[HSE] ZnCu3Sc2Mg2 in P-4m2: formation energy = -0.23 eV per atom
[OFR2] ordered Cs0.75K0.25H in Cmmm: formation energy = -0.23 eV per atom
[GGA-PBEsol] SnAuPd in I4mm: formation energy = -0.32 eV per atom
[r²SCAN+SOC] ZrPd5Ga in P4/mmm: formation energy = -0.76 eV per atom
[GGA-PBEsol] Rh2Mo5Ta in P-4m2: formation energy = -0.07 eV per atom
[HSE] Hf4CF3 in Pm-3m: formation energy = -0.92 eV per atom
[SCAN+rVV10] Sn3Fe3Ru3TiHf2 in Imm2 (remark: doubtful: it includes the strain energy of another functional's geometry): formation energy = -0.46 eV per atom
[DFT-LDA] GeSn4C in Cm (remark: doubtful: it includes the strain energy of another functional's geometry): formation energy = 0.42 eV per atom
[LAK] SnPb4S3TeSe in Imm2 (remark: doubtful: it includes the strain energy of another functional's geometry): formation energy = -0.57 eV per atom
[SCAN] ordered AuIn0.5Ga0.5Te2 in I-42m: formation energy = -0.28 eV per atom
[r²SCAN] Mg3SSeTe in Imm2: formation energy = -1.36 eV per atom
[MS-B86bl] KS8 in I-4m2: formation energy = -0.03 eV per atom
[AM05] GaZnTiMg in Pmmm: formation energy = -0.28 eV per atom
[r²SCAN+SOC] SnRuNb6 in Pm-3: formation energy = -0.21 eV per atom
[GGA-PBEsol] ordered InAs0.75Sb0.25 in P-4m2: formation energy = -0.15 eV per atom
[GGA-PBEsol] ordered AgGaS1.5Te0.5 in C2: formation energy = -0.43 eV per atom
[r²SCAN] NbTlO4 in P2/c: formation energy = -2.04 eV per atom
[GGA-PBEsol] InAuAg2 in P4/mmm: formation energy = -0.11 eV per atom
[SevenNet-0 (machine-learned potential)] WAlS4 in C2/m: formation energy = -0.67 eV per atom
[HSE] Ti2Hf3Sc in Amm2: formation energy = 0.04 eV per atom
[r²SCAN] Ti3Pt3Ge2Sn in I-4m2: formation energy = -0.95 eV per atom
[r²SCAN+SOC] GaCuBeS3 in Cm: formation energy = -0.87 eV per atom
[r²SCAN] CuSc6P2 in P-62m: formation energy = -0.83 eV per atom
[r²SCAN-L] ZnCuNiTa in F-43m: formation energy = -0.10 eV per atom
[r²SCAN] La2ZrN3 in P-3m1: formation energy = -1.64 eV per atom
[GGA-PBEsol] Al2Mo3Ti2Ta in C2: formation energy = -0.24 eV per atom
[optB86b-vdW] InWHf2 in P4/mmm: formation energy = -0.14 eV per atom
[SOGGA] AgLiO in F-43m: formation energy = -0.62 eV per atom
[DFT-LDA] Rb2AsPS4 in P1: formation energy = -0.73 eV per atom
[GGA-PBEsol] ordered Sn0.5Ge0.5Te0.75Se1.25 in P1: formation energy = -0.14 eV per atom
[GGA-PBEsol] Ge3C in C2/m: formation energy = 0.41 eV per atom
[r²SCAN+rVV10] VPt2Ni2 in C2/m: formation energy = -0.33 eV per atom